First-principles data

Formula & Space group & System & Theory & Result \\
\hline
tetragonal Co$_4$NiAl$_5$(110) surface & P4/mmm & slab thickness = 8.0 Å & HISS & computed E$_g$ 0.00 eV \\
Li3BaNb4O12 & Im-3 & Au substituting for Li, 1 in 6 & r2SCAN & a 7.779 Å; average of the 4 shortest interatomic distances from the doping site 2.336 Å; relative change in mean atomic volume 2.257 % \\
orthorhombic Zr$_2$TaGe$_6$(001) surface & C222 & slab thickness = 20.8 Å & r2SCAN & mean nearest-neighbor separation 2.720 Å; film thickness t from the outermost nuclear positions 18.61 Å; minimum distance between any two atoms 2.688 Å \\
monoclinic Ti$_4$InGa(100) surface & C2/m & slab thickness = 13.5 Å & mTASK & density of states N(E) averaged over approximately E$_F$ ± 0.2 eV 0.796 states/eV per atom \\